First-principles data

Crystal	System	Theory	Remark	Energy of the solute at its most stable segregation site minus that on a substitutional site in bulk NiAl [eV]
Co substituting for Al at the Σ9 (221)[1-10] symmetric tilt grain boundary in CsCl-type NiAl	one solute atom per 0.74 nm²	RPBE	not checked against measurements	-0.28